DFT results

crystal	space group	theory	result
Zr5MnAs3	P63/mcm	r2SCAN + spin-orbit coupling	magnetization due to electron spin 0.13 T
NaLiCeF6	P-31c	r2SCAN	EFG tensor eigenvalue V_zz for Na 0.23 ×10²¹ V/m²; asymmetry parameter of the electric field gradient at Na 0.00; absolute value of the nuclear quadrupole coupling constant of sodium 0.568 MHz; maximum sodium nuclear quadrupole resonance (NQR) frequency 0.284 MHz; EFG tensor eigenvalue V_zz for Li -0.045 ×10²¹ V/m²; asymmetry parameter of the electric field gradient at Li 0.00
B₃Ca₄MgN₆	Im3̄m, #229	r2SCAN	wavelength of the dip in reflectivity 740 nm; reflectivity at the bottom of the spectral dip 3 %
CaB₂O(OH)₆·2H₂O	P1̄, #2	r2SCAN+rVV10	elastic tensor component C24 1.8 GPa; elastic tensor component C25 3.2 GPa; elastic tensor component C26 -4.7 GPa; elastic tensor component C34 3.4 GPa; elastic tensor component C35 4.7 GPa; elastic tensor component C36 -3.0 GPa
LaIr	P63/mmc	r2SCAN	average Bader volume of La 22.0 Å^3; average Bader volume of Ir 28.2 Å^3
Mn₂O₂₄P₆SnTi₃	R3, #146	r2SCAN+U shifted to the HSE06 gap	computed offset of the absorption onset above the band gap 0.04 eV; photon energy at which the direct absorption coefficient reaches 10 μm⁻¹ 1.62 eV; 589 nm absorption coefficient due to k-conserving transitions 0.00 per μm; limiting efficiency of a 0.5-micrometre-thick solar cell based on the direct absorption spectrum 8.2 %
C14H16CuN2O6	P-1	r2SCAN+rVV10	computed energy band gap 1.80 eV
Sn₃Sr₂Zn	P6₃/mmc, #194	r2SCAN	L* 79; a* value 1; CIELAB b* 0.00; C* (CIELAB color) 1
Ag₂F₄Mg	I4/mmm, #139	r2SCAN	electron effective mass in the ab plane 0.52 m0; electron m* (∥ c) 0.47 m0
Am₅LaN₆	C2/m, #12	r2SCAN	unscreened plasma frequency 1.54 eV; root-mean-square Fermi velocity 1.35 ×10⁵ m/s; bulk resistivity × electron mean free path 30.3 ×10⁻¹⁶ Ω m²; lowest Drude plasma frequency 1.47 eV; maximum Drude plasma frequency 1.64 eV; ρλ along the most favorable axis 27.3 ×10⁻¹⁶ Ω m²
ordered CaPd₂Ge₁.₅Si₀.₅	P4̄m2, #115	r2SCAN	3p-projected electron count per Si site in the occupied bands 3.0; Si 3p-band center vs. E_F (occupied states) -3.40 eV
InS₄Y₆	Cmcm, #63	r2SCAN	DOS at the Fermi level 0.44 per eV per atom